First-principles data

Within r2SCAN+rVV10, BaTl2Bi2 (space group P6_3/mmc) is found to have an E_f of -0.35 eV per atom.
Within r²SCAN, LiLaSn (space group F-43m) is found to have an E_f of -0.63 eV per atom.
Within r²SCAN, BaCaCu2Si2 (space group P-3m1) is found to have an E_f of -0.36 eV per atom.
Within r²SCAN, 1T-niobium diselenide (space group P-3m1) is found to have an E_f of -0.96 eV per atom.
Cu8Sn (space group I4/mmm) was studied in r²SCAN, where its E_f equals 0.04 eV per atom.
BaCaZr2O6 (space group Imm2) was studied in r²SCAN, where its E_f equals -3.55 eV per atom.
Within r²SCAN, CuZn5 (space group Cmmm) is found to have an E_f of -0.01 eV per atom.
Within r²SCAN, KTmPb2 (space group P4/mmm) (no spin) is found to have an E_f of -0.44 eV per atom.
Measurements on BeO (wurtzite, P63mc) find a formation enthalpy of -608 kJ/mol, or -3.15 eV/atom. BeO (space group Pnnm) was studied in r²SCAN, where its E_f equals -2.97 eV per atom.
KNi2Te2 (space group I4/mmm) was studied in r2SCAN+rVV10, where its E_f equals -0.46 eV per atom.
RbLiGeO3 (space group P2_1) was studied in r²SCAN, where its E_f equals -1.97 eV per atom.
When ZnI2 (I41/acd) is measured, the formation enthalpy is -209.12 kJ/mol, or -0.72246 eV/atom (298 K). Within r2SCAN+rVV10, ZnI2 (zinc iodide) (space group C222) is found to have an E_f of -0.67 eV per atom.
Within r2SCAN+rVV10, LiNbO2F2 (space group I-4m2) is found to have an E_f of -3.10 eV per atom.
BPS4 (space group I222) was studied in r²SCAN, where its E_f equals -0.36 eV per atom.
Within r2SCAN+D4, HgNb2O6 (space group C2/m) is found to have an E_f of -2.38 eV per atom.
Ti4Nb11Cu (space group P-43m) was studied in r²SCAN, where its E_f equals 0.04 eV per atom.